Computed values

Compound & Symmetry & System & Method & Remark & Result \\
\hline
Co$_{6}$PtGe$_{4}$ & P3m1 & +3% biaxial strain in the (0001) plane & PBEsol+SOC & - & N(E) within ~0.4 eV of E$_{F}$ 1.124 states/eV per atom; max. atomic spin moment m$_{s}$ 1.414 Bohr magnetons; largest magnitude of the atomic orbital moment μ$_{L}$ 0.108 Bohr magnetons \\
MoMnCo$_{6}$ & P$\bar{6}$m2 & - & r2SCAN+rVV10 & doubtful: it includes the strain energy of another functional's geometry & heat of formation 0.15 eV/atom \\